DFT results

## HfS2 [R-3m]
r2SCAN+rVV10 results
volume per atom: 23 Å3/atom

## BiPo2Tl [R-3m]
r2SCAN+rVV10 results
volume per atom: 37 Å3/atom